DFT results

DFT-PBEsol predicts that a Ta atom occupying a Nb lattice site (site 1 of 3) in Nb3W [Pmmm, No. 47] (-0.8% biaxial strain in the (100) plane (cubic {110}), 8.33% Ta substitution) has an electronic density of states near the Fermi level (within about 0.4 eV) of 0.991 states/eV per atom. DFT-PBEsol gives Sn2AgPd2 [P3m1, No. 156] an electronic density of states near the Fermi level (within about 0.4 eV) of 0.315 states/eV per atom. DFT-PBE gives a Sn atom occupying an Al lattice site in AlScAs2 [R-3m, No. 166] (1 of 7 replaced) an electronic density of states near the Fermi level (within about 0.4 eV) of 0.287 states/eV per atom. PBE+D3(BJ) gives MoTiS3Te [P3m1, No. 156] an electronic density of states near the Fermi level (within about 0.4 eV) of 0.405 states/eV per atom and a maximum local spin moment of 0.034 Bohr magnetons.